Simulation summary

crystal	case	theory	remark	Be dopant segregation energy referenced to the mid-film position, negative for favorable segregation [eV per Be]
unsupported (-111) nanosheet comprising 6 cationic layers of m-ZrO2 (P21/c)	Zr-site Be doping in the outermost metal layer, 1 Be and 1 vacant O site per 44 Å² of film, uncapped	LDA on r²SCAN+rVV10 geometries	the same calculation in r2SCAN+rVV10 missed its lab check	-2.035
free-standing rutile (P42/mnm) TiO2(110) slab with 6 cation layers	2×1 cell, bare, 1 Be_Ti + 1 V_O per 38 Å² cell, dopants in the second cation layer	r²SCAN on r²SCAN+rVV10 geometries	the same calculation in r2SCAN+rVV10 missed its lab check	0.260